A 2D sheet of monoclinic MnSSe [No. 10] (2-layer stack) was studied in DFT (LDA), where its cleavage energy E_cl equals 0.38 J/m2.
Within DFT-PBEsol, the (100) surface of T′-La2CuO4 [I4/mmm] (4.0 Å film) is found to have a vacuum work function of 4.49 eV.
Within rev-vdW-DF2, a 2D sheet of α-OSn (2-layer stack) is found to have a cleavage energy E_cl of 0.42 J/m2.
Within DFT-PBE, Sr2OI2 [Ibam] is found to have a formation energy per atom of -2.24 eV atom⁻¹.
A (112̄0)-oriented surface of rhombohedral ordered PbSe₀.₅Te₀.₅ [No. 166] (4.5 Å slab) was studied in DFT (LDA) (remark: doubtful: it includes the strain energy of another functional's geometry), where its surface energy per unit area equals 0.39 J/m2.
Within MS2, S replacing N (SN) (site 1 of 2) in monoclinic N₃Sc₂Y [No. 12] (1 in every 15 substituted) (remark: doubtful: it includes the strain energy of another functional's geometry) is found to have a substitution energy E_sub of 0.48 eV.
Within PBE+D3(BJ), a 2D sheet of Ga₂InSSe₂ is found to have an ionisation energy of 5.82 eV.
Neutral Ru on the Ta site (RuTa) in tetragonal ordered TiTa₀.₅Nb₀.₅Ru₂ [No. 123] (periodic cell with 32 atoms) was studied in RPBE, where its density of states within about 0.4 eV of the Fermi energy equals 0.782 states/eV per atom.
Pb replacing In (PbIn) (site 4 of 4) in monoclinic ordered In₀.₈Ga₀.₂P [No. 8] (1 in every 12 substituted) was studied in DFT (r2SCAN), where its cell parameter a equals 7.168 Å, its lattice parameter b equals 4.134 Å, its c equals 17.09 Å, its mean dopant–neighbour distance over the 4 closest atoms equals 2.691 Å and its change in average atomic volume equals 1.679 %.
Within DFT-PBEsol, a (001)-oriented surface of tetragonal AgZr₂ [No. 139] (17.9 Å slab) is found to have a density of states within about 0.2 eV of the Fermi energy of 1.054 states/eV per atom.
Au replacing Pt (AuPt) in fct FePt (doped with 6.25% gold and biaxially strained by +1.6% in the (001) plane) was studied in DFT-PBE, where its density of states within about 0.4 eV of the Fermi energy equals 0.777 states/eV per atom, its DOS spin polarization near E_F equals -52.40 %, its net magnetic moment of the simulation cell (spin only) equals 53.87 μ_B and its maximum spin magnetic moment on a single atom equals 3.001 μ_B.
A 2D sheet of monoclinic GeP [No. 12] (3-layer stack) was studied in PBE+D3(BJ), where its electron band mass equals 0.37 m₀.
The (110) surface of Mg3ZnO4 [P4/mmm] (4.2 Å film) was studied in rigid-ion Morse (force field), where its surface energy per unit area equals 1.07 J/m2.
Within GW (G0W0 from PBEsol), rhombohedral AlCuO₆Ti₂ [No. 146] is found to have a calculated E_g of 1.93 eV.
rhombohedral AuInSeTe [No. 160] was studied in DFT-PBE (remark: doubtful), where its density of states within about 0.2 eV of the Fermi energy equals 0.234 states/eV per atom and its ⟨v_F⟩ equals 4.270 10⁵ m/s.
Within DFT-PBEsol, a (001)-oriented surface of C54 Si₂Ti (4.2 Å slab) is found to have a surface energy per unit area of 2.07 J/m2.